First-principles data

| Compound | Case | Method | Remark | Segregation energy E_seg, referenced to the lowest-energy site in bulk Mo (negative means segregation is favorable) [eV] |
|---|---|---|---|---|
| interstitial F at the asymmetric 52.2° grain boundary (3 -4 0)/(2 -11 10) (Σ75) in bcc Mo | site ranked 1 of 129 from the most stable by a learned potential, 0.67 solute atoms per nm² | PBEsol | not checked against measurements | -3.05 |